Crystal; Space group; System; Method; Remark; Fermi contact term for ⁶⁹Ga [MHz]; b(⁶⁹Ga) (axial hf term, A∥ = a + 2b) [MHz]
alpha-gallium(III) nitride; -; Sc–B complex (Sc_Ga–B_Ga), charge +1, spin 1/2, about Cs symmetry, nucleus: Ga with 4 N at 1.92 to 2.03 Å, 5.22 Å from the atom with the most spin, mean of 2 alike; HSE06; the isotropic part lacks core polarization; -9.39; 0.83
β-Ga2O3; C2/m; K on Ga's site, charge +2, spin 2, on the Ga site with 4 O at a mean 1.84 Å, about C1 symmetry, nucleus: Ga with 6 O at 1.87 to 2.10 Å, 5.03 Å from the atom with the most spin; PBEsol on HSE06 geometries; "a lower, rearranged state exists; the ground state is unsure; the isotropic part lacks core polarization"; -20.0; -0.16
zinc-blende GaP; F-43m; N on P's site next to O on P's site, charge 0, spin 1/2, about Cs symmetry, nucleus: Ga with 1 N at 2.05 Å and 2 P at 2.43 Å, with the most spin; PBEsol on HSE06 geometries; the isotropic part lacks core polarization; 1852; 63.1
cubic gallium(III) arsenide; -; Cr substituting for Ga (Cr_Ga), charge 0, spin 3/2, about C3v symmetry, nucleus: Ga with 4 As at 2.44 to 2.46 Å, 3.97 Å from the atom with the most spin, mean of 3 alike; r²SCAN on HSE06 geometries; "the isotropic part lacks core polarization; in a test radical the isotropic part was over 25% off the all-electron value"; 18.2; -0.23